Computed values

Compound & System & Method & Remark & Result \\
\hline
amorphous Ga-Zn oxide (Ga:Zn = 5:1) & O atom (bonded to 2 Ga; 3.61 Å from the defect) at interstitial H (charge -1; as H on metal; nearest metals Ga at 1.6 Å, Ga at 2.1 Å, Ga at 3.0 Å, Ga at 3.1 Å and Zn at 3.3 Å) & DFT (r2SCAN) & such values missed their lab check; a learned potential made the glass; usually not the lowest form at this charge; includes a lasting rearrangement of the glass & quadrupole coupling C_Q of ¹⁷O -5.65 MHz; field-gradient asymmetry η 0.66 \\
amorphous In-Ga-Zn oxide (In:Ga:Zn = 5:1:6) & O atom (bonded to 1 In and 3 Zn; 3.84 Å from the defect) at interstitial H (charge +1; as a hydroxyl; nearest metals In at 2.5 Å, In at 2.7 Å, In at 2.7 Å, Zn at 2.8 Å and Zn at 3.0 Å) & HSE06 on r²SCAN geometries & such values missed their lab check; a learned potential made the glass & quadrupole coupling C_Q of ¹⁷O -3.42 MHz \\